Computed values

crystal	case	theory	remark	result
a-InGaZnO4 obtained at a quenching rate of 270 K ps⁻¹	O atom (bonded to 2 In and 1 Ga; 3.09 Å from the defect) at an O vacancy holding one H (charge -1; as H on metal; the missing O was bonded to 2 In and 1 Zn; nearest metals In at 1.9 Å, In at 2.0 Å, In at 2.6 Å, Ga at 3.2 Å and Ga at 3.3 Å)	LAK on r²SCAN geometries	such values missed their lab check; a learned potential made the glass; metals trap two of the electrons, and in HSE06 such forms are almost never as stable as charge +1; includes a lasting rearrangement of the glass	quadrupole coupling C_Q of ¹⁷O 4.56 MHz
β-Ga2O3	Co-for-Ga substitution (Co(Ga)), charge -1, spin 3/2, on the Ga site with 6 O at a mean 2.00 Å, about Cs symmetry, nucleus: O with 2 Ga at 1.81 Å and 1 Co at 2.00 Å, 2.0 Å from the atom with the most spin	PBEsol on HSE06 geometries	-	isotropic ¹⁷O hyperfine coupling a -21.9 MHz; axial ¹⁷O hyperfine coupling b (A∥ = a + 2b) -1.71 MHz; quadrupole coupling eQVzz/h of ¹⁷O 5.62 MHz; net spin on the atom (in its Voronoi cell) 0.079 electrons